Computed values

r2SCAN+rVV10 run on adsorbed NO on clean anatase-TiO₂(101), undissociated, 0.86 molecules/nm² finished: substrate deformation energy E_def,sub = 0.04 eV, distortion energy of the adsorbate, E_dist,ads = 0.00 eV, adsorbate-surface interaction energy relative to the deformed fragments = -0.51 eV, E_ads,nl (nonlocal dispersion part of the adsorption energy) = -0.13 eV, change in zero-point energy upon adsorption = 0.04 eV, ω_max of the adsorbate (harmonic) = 1975 cm^-1